Calculated properties

Compound, Case, Functional, Remark, ε_vert(-1→0) − E_VBM(a-HfO2) [eV], Reorganisation energy released in charge state 0 after vertical charge transition from -1 [eV], "Offset ΔQ of the potential energy minima in the configuration coordinate diagram, 0/-1 [amu^½ Å]"
H interstitial near the amorphous HfO2/amorphous Al2O3 interface, "2.3 Å from interface 2 in a-HfO2, bonded to 1 O for q = +1 and to 2 Hf for q = -1", HSE, "one site in one model; a metastable level; the H stays a proton, with its electrons on the stack's own atoms; its depth differs with its charge; this method missed its lab check; includes rebonding", 0.03, 2.47, 17.9